{"compound": "B2O6W", "space_group": "C2/m, No. 12", "method": "r²SCAN+rVV10", "mean Bader basin volume V_Bader of W [Å^3]": 8.4, "mean Bader basin volume V_Bader of B [Å^3]": 1.6, "mean Bader basin volume V_Bader of O [Å^3]": 15.5}
{"compound": "PdRhScSn", "space_group": "F-43m, No. 216", "method": "r²SCAN", "mean Bader basin volume V_Bader of Sc [Å^3]": 10.2, "mean Bader basin volume V_Bader of Rh [Å^3]": 20.3, "mean Bader basin volume V_Bader of Pd [Å^3]": 19.1, "mean Bader basin volume V_Bader of Sn [Å^3]": 18.2}
{"compound": "C6H4F8N2P4", "space_group": "P-1, No. 2", "method": "r²SCAN+rVV10", "mean Bader basin volume V_Bader of C [Å^3]": 10.3, "mean Bader basin volume V_Bader of H [Å^3]": 6.1, "mean Bader basin volume V_Bader of P [Å^3]": 16.5, "mean Bader basin volume V_Bader of N [Å^3]": 13.3, "mean Bader basin volume V_Bader of F [Å^3]": 16.0}
{"compound": "Au4CaMg2", "space_group": "I4/mmm, No. 139", "method": "r²SCAN", "mean Bader basin volume V_Bader of Ca [Å^3]": 13.3, "mean Bader basin volume V_Bader of Mg [Å^3]": 6.0, "mean Bader basin volume V_Bader of Au [Å^3]": 27.9}
{"compound": "MnORbSe", "space_group": "Pmmn, No. 59", "method": "r²SCAN", "mean Bader basin volume V_Bader of Rb [Å^3]": 27.4, "mean Bader basin volume V_Bader of Mn [Å^3]": 11.2, "mean Bader basin volume V_Bader of O [Å^3]": 14.7, "mean Bader basin volume V_Bader of Se [Å^3]": 35.3}
{"compound": "BiCdO6Pu", "space_group": "P-31c, No. 163", "method": "r²SCAN+U", "mean Bader basin volume V_Bader of Bi [Å^3]": 18.1, "mean Bader basin volume V_Bader of Cd [Å^3]": 15.6, "mean Bader basin volume V_Bader of Pu [Å^3]": 13.2, "mean Bader basin volume V_Bader of O [Å^3]": 14.1}
{"compound": "C3N4Ti8", "space_group": "C2/m, No. 12", "method": "r²SCAN", "mean Bader basin volume V_Bader of Ti [Å^3]": 8.9, "mean Bader basin volume V_Bader of C [Å^3]": 12.8, "mean Bader basin volume V_Bader of N [Å^3]": 11.4}
{"compound": "Al2Ge3La3", "space_group": "Cmcm, No. 63", "method": "r²SCAN", "mean Bader basin volume V_Bader of La [Å^3]": 24.6, "mean Bader basin volume V_Bader of Al [Å^3]": 13.6, "mean Bader basin volume V_Bader of Ge [Å^3]": 30.4}
{"compound": "Ag2V2O7", "space_group": "C2/c", "method": "r²SCAN", "mean Bader basin volume V_Bader of Ag [Å^3]": 18.1, "mean Bader basin volume V_Bader of V [Å^3]": 7.8, "mean Bader basin volume V_Bader of O [Å^3]": 16.7}
{"compound": "KPO3", "space_group": "P21/c", "method": "r²SCAN", "mean Bader basin volume V_Bader of K [Å^3]": 20.3, "mean Bader basin volume V_Bader of P [Å^3]": 3.0, "mean Bader basin volume V_Bader of O [Å^3]": 18.2}
{"compound": "AsGe2S3Y6", "space_group": "C2/m, No. 12", "method": "r²SCAN", "mean Bader basin volume V_Bader of Y [Å^3]": 15.7, "mean Bader basin volume V_Bader of Ge [Å^3]": 33.3, "mean Bader basin volume V_Bader of As [Å^3]": 32.5, "mean Bader basin volume V_Bader of S [Å^3]": 29.3}
{"compound": "Ti4Rh15Sn", "space_group": "P4/mmm", "method": "r²SCAN", "mean Bader basin volume V_Bader of Ti [Å^3]": 8.9, "mean Bader basin volume V_Bader of Rh [Å^3]": 15.6, "mean Bader basin volume V_Bader of Sn [Å^3]": 14.1}
{"compound": "AlLa8MgNi2", "space_group": "Imm2, No. 44", "method": "r²SCAN", "mean Bader basin volume V_Bader of La [Å^3]": 30.5, "mean Bader basin volume V_Bader of Mg [Å^3]": 22.9, "mean Bader basin volume V_Bader of Ni [Å^3]": 25.6, "mean Bader basin volume V_Bader of Al [Å^3]": 36.1}
{"compound": "La4AlSnO", "space_group": "Cmcm", "method": "r²SCAN", "mean Bader basin volume V_Bader of La [Å^3]": 26.5, "mean Bader basin volume V_Bader of Al [Å^3]": 40.7, "mean Bader basin volume V_Bader of Sn [Å^3]": 46.3, "mean Bader basin volume V_Bader of O [Å^3]": 13.5}
{"compound": "Br4CaYb", "space_group": "Cmmm, No. 65", "method": "r²SCAN+rVV10", "mean Bader basin volume V_Bader of Ca [Å^3]": 13.8, "mean Bader basin volume V_Bader of Yb [Å^3]": 17.1, "mean Bader basin volume V_Bader of Br [Å^3]": 41.6}
{"compound": "AmNa5O6", "space_group": "C2/m, No. 12", "method": "r²SCAN", "mean Bader basin volume V_Bader of Na [Å^3]": 8.1, "mean Bader basin volume V_Bader of Am [Å^3]": 12.8, "mean Bader basin volume V_Bader of O [Å^3]": 16.3}
{"compound": "AgCa2In3", "space_group": "Pmm2, No. 25", "method": "r²SCAN", "mean Bader basin volume V_Bader of Ca [Å^3]": 15.2, "mean Bader basin volume V_Bader of Ag [Å^3]": 28.5, "mean Bader basin volume V_Bader of In [Å^3]": 32.0}
{"compound": "CaAl2TiO6", "space_group": "C2/c", "method": "r²SCAN", "mean Bader basin volume V_Bader of Ca [Å^3]": 12.4, "mean Bader basin volume V_Bader of Al [Å^3]": 3.4, "mean Bader basin volume V_Bader of Ti [Å^3]": 8.4, "mean Bader basin volume V_Bader of O [Å^3]": 16.2}
{"compound": "CoInO6Te", "space_group": "P312, No. 149", "method": "r²SCAN+U", "mean Bader basin volume V_Bader of Co [Å^3]": 7.1, "mean Bader basin volume V_Bader of In [Å^3]": 11.7, "mean Bader basin volume V_Bader of Te [Å^3]": 8.4, "mean Bader basin volume V_Bader of O [Å^3]": 12.0}
{"compound": "BeFr3H5", "space_group": "I4/mcm, No. 140", "method": "r²SCAN", "mean Bader basin volume V_Bader of Fr [Å^3]": 42.4, "mean Bader basin volume V_Bader of Be [Å^3]": 2.3, "mean Bader basin volume V_Bader of H [Å^3]": 15.6}
{"compound": "ordered Ba0.5Sr0.5Pt4B", "space_group": "P6/mmm, No. 191", "method": "r²SCAN", "mean Bader basin volume V_Bader of Ba [Å^3]": 22.7, "mean Bader basin volume V_Bader of Sr [Å^3]": 15.9, "mean Bader basin volume V_Bader of Pt [Å^3]": 19.1, "mean Bader basin volume V_Bader of B [Å^3]": 6.3}
{"compound": "C13H14O7", "space_group": "C2/c", "method": "r²SCAN+rVV10", "mean Bader basin volume V_Bader of C [Å^3]": 9.6, "mean Bader basin volume V_Bader of H [Å^3]": 3.5, "mean Bader basin volume V_Bader of O [Å^3]": 16.5}
{"compound": "RaTl3", "space_group": "P63/mmc, No. 194", "method": "r²SCAN", "mean Bader basin volume V_Bader of Ra [Å^3]": 35.3, "mean Bader basin volume V_Bader of Tl [Å^3]": 35.8}
{"compound": "O12Ru2Sr6Ti", "space_group": "C2/m, No. 12", "method": "r²SCAN", "mean Bader basin volume V_Bader of Sr [Å^3]": 16.3, "mean Bader basin volume V_Bader of Ti [Å^3]": 6.7, "mean Bader basin volume V_Bader of Ru [Å^3]": 10.1, "mean Bader basin volume V_Bader of O [Å^3]": 13.5}